## α-cristobalite SiO2(101) with a single-silanol density of 4.9 nm⁻², band of the Si-O stretch of OH bonded to Si (mixed with the bend of OH bonded to Si; motion of the slab's own bonds; the lower in wavenumber of 2 such; 2 modes per cell) at the reacting site after the step Ru(chd)(CO)3 → Ru(chd)(CO)2* + CO (chd = 1,3-cyclohexadiene), supercell cross-section 1.6 nm²
DFT-PBEsol results
remark: the product may have lower forms
avg. bond length (stretching bonds): 1.635 Å

## bare ruthenium (0001) substrate, band of the antisymmetric C-H stretch of CH3 bonded to N (the 3rd highest in wavenumber of 3 such; one mode per cell) at the reacting site after the step Ta(NMe2)5 → Ta(NMe2)4* + NMe2*, supercell cross-section 1.0 nm²
rev-vdW-DF2 results
remark: the product may have lower forms
avg. bond length (stretching bonds): 1.114 Å